DFT results

| compound | symmetry | method | N(E) within ~0.2 eV of E<sub>F</sub> [states/eV per atom] | arithmetic mean of the Voigt and Reuss shear moduli [GPa] | Young's modulus (Voigt–Reuss–Hill average) [GPa] | Poisson's ratio ν<sub>H</sub> in the Hill approximation | polycrystalline longitudinal sound velocity [km s⁻¹] | polycrystalline shear wave velocity [km s⁻¹] |
|---|---|---|---|---|---|---|---|---|
| GeRhSc<sub>2</sub>Si | No. 12 | DFT (PBEsol) | 0.554 | 72.87 | 183.3 | 0.258 | 6.237 | 3.564 |